| crystal | space group | theory | remark | energy of mixing ΔE_mix (reference states: Li3TaO4 and Li3NbO4, both in space group C2/m) [meV/atom] |
|---|---|---|---|---|
| Li6TaNbO8 | P-1, no. 2 | BLYP | doubtful: it includes the strain energy of another functional's geometry | -0.135 |